L12 AgPt3 (space group Pm-3m), -3% uniaxial strain along [001]
functional: PW91
DOS within ~0.2 eV of EF: 0.919 states/eV per atom
mean Fermi velocity ⟨vF⟩: 4.174 10⁵ m/s

hexagonal Li₃Mn₂La (space group P6/mmm, No. 191), +2.4% uniaxial deformation along [1-100]
functional: PW91
total magnetic moment per atom: 0.00 μB/atom

trigonal Al₂GaCu₂ (space group P3m1, No. 156), at 6 GPa
functional: PBEsol
length of lattice vector a: 4.034 angstrom
c-axis lattice parameter: 4.888 angstrom
volumetric mass density: 6.047 g/cm^3
mean NN distance: 2.409 angstrom
minimum first-shell distance around Al: 2.404 angstrom
maximum first-shell bond length around aluminum: 2.903 angstrom

rhombohedral Zn₂STe (space group R3m, No. 160)
functional: PBE0@PBE
computed energy gap: 1.87 eV
observed: ZnS0.5Te0.5 (alloy): band gap = 2.36 eV